First-principles data

With r2SCAN+rVV10, we obtain for CaSb4O4(SO4)2(OH)2·2H2O (space group C2/c) an energy above the hull (EAH) of 0.0 meV per atom, an E_coh of 4.29 eV per atom, a calculated density of 4.14 g cm⁻³ and a heat of formation with spin-orbit effects included of -1.555 eV per atom. In the lab, it shows a density of 4.06 g/cm³ (peretaite, from X-ray cell).